First-principles data

We ran r²SCAN+rVV10 on the reaction H2O(g) → O(surface) + H2(g) on Cu(110) slab, initially bare, with O surface coverage of 22.3 atoms per square nanometre (periodic surface cell, 0.72 nm² in area) (remark: this method missed its lab check; a rebuilt layer, which a real surface needn't reach; r2SCAN+rVV10's magnetism here may be an artefact) and found that its coverage-averaged reaction energy, 0 → this coverage is 0.88 eV.
We ran optB88-vdW//rev-vdW-DF2 on Cu3P [P63cm] (remark: not checked against measurements) and found that its formation enthalpy (from solid Cu and black phosphorus) is 0.01 eV atom⁻¹.
When the etch step (*Si)2SiCl2 + HCl(g) → (*Si)SiCl3 + *SiH (HCl breaking the Si-Si back bond; once the site has reacted with 1 HCl) on Si(111), with one Cl on each top Si atom (1.15 nm² cell) is calculated with ωB97M-V//r²SCAN+rVV10 with a CCSD(T) cluster correction (remark: not checked against measurements; includes the strain of a crowded layer), the E_ads before reaction (negative = bound) is -0.15 eV and the ΔE_rxn (separated reactants → product) is 0.10 eV.
When the reaction [C4H10O3P]* + Ru(chd)(CO)3 → [C4H10O3P]Ru(chd)(CO)2* + CO (Ru(chd)(CO)3 = tricarbonyl(1,3-cyclohexadiene)ruthenium) at a full inhibitor layer of butylphosphonic acid (bound by BuPO3H2 + OH* → PC4H10O3* + H2O; 3.4 per nm²), less one molecule per cell, on OH-terminated amorphous SiO₂ (4.1 OH nm⁻²) (1.45 nm² surface unit cell, gas-phase pressure of 10 Pa) is calculated with transition-state theory on r²SCAN+rVV10 (remark: not checked against measurements; no saddle was found; one patch of a glass that a learned potential made; the products lie above the transition state; the slab has a lower form; with estimated vibrations), the log10 of the net rate per site in s⁻¹ at 150 °C, for this reaction in the absence of competing ones is -9.4, the log10 of the net rate per site in s⁻¹ at 250 °C, for this reaction in the absence of competing ones is -7.6 and the log10 of the net rate per site in s⁻¹ at 350 °C, for this reaction in the absence of competing ones is -6.4.
We ran optB88-vdW//rev-vdW-DF2 on decomposition of surface-bound cyclo[CH(SiCl₃)CHCHCHCH] to surface cyclopentadienyl and surface SiCl₃ on NiSi(111) terminated by both Ni and Si (remark: not checked against measurements) and found that its reaction energy E_rxn, non-interacting separate adsorbates is -0.78 eV.
We ran LC-ωPBE-D3(BJ)/SMD//B3LYP-D4 on the wet-etch step in which HF in water breaks the Ga-P bond of the GaP cluster model Ga(OH)₂(H₂O)-PH₂ (6 extra explicit H2O, [etchant] = 1 M, incoming ligand coordinates to the metal first) (remark: this method missed its lab check; includes the metal's uptake of water; the metal may hold too few waters) and found that its ΔG(separated reactants → reactant complex) at 25 °C is -16.7 kJ mol⁻¹, its Gibbs free energy change at 25 °C from the separated reactants to transition state 1 (Ga-F bond-forming step) is 10.6 kJ mol⁻¹, its Gibbs free energy of the first intermediate (bond intact, new non-water ligand on the metal) relative to the separated reactants at 25 °C is -25.3 kJ mol⁻¹, its TS2 free energy vs. free reactants (2 H transfers, 25 °C) is 31.3 kJ mol⁻¹, its relative free energy of the bond-intact second intermediate bearing a new non-aqua ligand on the metal (25 °C, sum of isolated reactants set to zero) is -14.2 kJ mol⁻¹ and its ΔG(separated reactants → product complex) at 25 °C is -29.7 kJ mol⁻¹.
When the etch step Cl2(g) → 2 Cl (each on 2 Ru) (Cl2 breaking its Cl-Cl bond) on bare Ru(10-10) surface (periodic surface cell, 0.92 nm² in area) is calculated with rev-vdW-DF2//r²SCAN+rVV10 (remark: not checked against measurements; its electronic state is in doubt; r2SCAN+rVV10's magnetism here may be an artefact), the ΔE_rxn (separated reactants → product) is -5.26 eV.
When an O atom (bonded to 2 In, 1 Ga and 1 Zn at 1.88 to 2.36 Å) in amorphous InGaZnO₄ with a low mass density of 4.75 g cm⁻³ (quenched structure 1, no defects) is calculated with r²SCAN with semicore states (remark: such values missed their lab check; a learned potential made the glass), the ¹⁷O C_Q is 4.17 MHz.
We ran r²SCAN on the O_N-Al_Si complex in β-silicon nitride (net charge 0, on the nitrogen lattice site with 3 N–Si bonds of 1.73 Å) and found that its atoms-in-molecules (AIM) charge of one nitrogen atom 2.2 Å from the defect's center is -2.31 e, its 2-atom average of the N net atomic charge (Bader) at 2.3 Å from the defect center is -2.32 e, its 2-atom average of the Si net atomic charge (Bader) at 2.3 Å from the defect center is 3.10 e, its atoms-in-molecules (AIM) charge of one nitrogen atom 2.8 Å from the defect's center is -2.31 e, its 2-atom average of the N net atomic charge (Bader) at 3.0 Å from the defect center is -2.31 e and its 2-atom average of the Si net atomic charge (Bader) at 3.1 Å from the defect center is 3.09 e.
We ran HSE06 on r²SCAN geometries on an O atom (bonded to 3 Ga; 3.23 Å from the defect) at an O vacancy holding two H (charge +2; as one H on metal and a hydroxyl; the missing O was bonded to 2 Ga and 2 Zn; nearest metals Ga at 1.8 Å, Zn at 2.2 Å, Ga at 2.3 Å, Zn at 2.5 Å and Ga at 3.2 Å) in amorphous Ga-Zn oxide (Ga:Zn = 5:1) (remark: such values missed their lab check; a learned potential made the glass) and found that its ¹⁷O C_Q is 5.20 MHz.
When a stack of MoS2, WS2 and WS2 (bottom to top) in AbA CaC BcB stacking (site order bottom to top, uppercase = anion, coherently strained layers) is calculated with optB86b-vdW (remark: not checked against measurements), the valence band maximum with respect to the top-surface vacuum level is -5.363 eV and the E_CBM − E_vac (top side) is -4.231 eV.
When B3-type AlN with Gd at 4.17% cation-site occupancy (0 GPa, Al₄₆Gd₂N₄₈ quasirandom supercell, single configuration) is calculated with HSE06 on r²SCAN+rVV10 geometries (remark: not checked against measurements), the relative energy with respect to the wurtzite phase is 58.9 meV per formula unit.